DFT results

Compound & Symmetry & Functional & Magnetic moment [Bohr magnetons per atom] \\
\hline
L12 TaRh$_{3}$ & Pm$\bar{3}$m & LAK & 0.00 \\